Calculations on BaSrNBr [R3m] with r2SCAN+rVV10 yield an effective hole mass parallel to the ab plane of 7.5 m_0 and an effective hole mass along the crystallographic c axis of 47 m_0.
Calculations on Rb3BAs2 [#15] with r2SCAN+rVV10 yield an electron effective mass along a direction 4° from the reciprocal axis c* of 0.48 m_0, an electron effective mass at 4° from the a axis of 0.54 m_0 and an effective mass of electrons along the crystallographic b axis of 0.57 m_0.
With r2SCAN meta-GGA, we obtain for CrCoSi (chromium cobalt silicide) [#62] a bandgap pressure coefficient αP of 15.1 meV/GPa, a calculated band gap volume deformation potential of -2.52 eV, a calculated logarithmic volume derivative of the minimum direct bandgap of -3.12 eV, a logarithmic volume derivative of the magnetic moment of 1.43 and a bulk modulus of 167 GPa.
Calculations on CeSbN [#129] with r2SCAN meta-GGA yield a colour parameter L* of 78, a CIELAB red-green coordinate a* of -6, a b* (CIELAB color) of 8 and a chroma (C*ab) of 10.
Calculations on La2Ag2O2TeSe [#99] with r2SCAN meta-GGA yield an average QTAIM charge of Ag of 0.21 e, an average QTAIM charge of La of 2.04 e, an average QTAIM charge of O of -1.35 e, an average QTAIM charge of Te of -0.82 e and an average QTAIM charge of Se of -0.97 e.
Calculations on intermetallic MgHf2Sn [#123] with r2SCAN meta-GGA yield a ΔHf of -0.19 eV per atom.
Calculations on intermetallic LaZn5Al7 [#44] with r2SCAN meta-GGA yield a closest Zn–Zn contact distance of 2.59 Å, a closest Al–Al contact distance of 2.64 Å, a dNN(Zn–Al) of 2.66 Å and a dNN(La–Al) of 3.24 Å.
With HSE06 hybrid DFT, we obtain for Rb2CePd3F12 (rubidium cerium palladium fluoride) [#166] a calculated smallest valence-to-conduction band separation at the same k-point of 3.27 eV and a calculated band gap in the presence of spin-orbit coupling of 3.08 eV.
Calculations on intermetallic AuGaBi3 [#46] with r2SCAN+rVV10 yield an ε2 at 0.5 eV excluding the intraband (Drude) term of 116, an ε2 at 0.75 eV excluding the intraband (Drude) term of 80, an ε2 at 1 eV excluding the intraband (Drude) term of 68, an ε2 at 1.25 eV excluding the intraband (Drude) term of 59, an ε2 at 1.5 eV excluding the intraband (Drude) term of 43 and an ε2 at 2 eV excluding the intraband (Drude) term of 27.
With r2SCAN shifted to the HSE06 gap+SOC, we obtain for BiAlBr6 [P-1] a lowest photon energy with direct absorption coefficient α_dir ≥ 1 μm⁻¹ of 2.90 eV, a calculated absorption edge offset above Eg of 0.06 eV, a lowest photon energy with direct absorption coefficient α_dir ≥ 10 μm⁻¹ of 3.18 eV, an α at 589 nm (direct transitions only) of 0.00 per μm and an ideal solar conversion efficiency of a 0.5 micron thick PV cell without phonon-assisted absorption of 5.8 %.
Calculations on ordered Ca2In0.5Al0.5 [#15] with r2SCAN meta-GGA yield a compression modulus of 27 GPa.
With r2SCAN meta-GGA, we obtain for La3CuZn2 [P4/mmm] a D(EF) of 0.96 per eV per atom.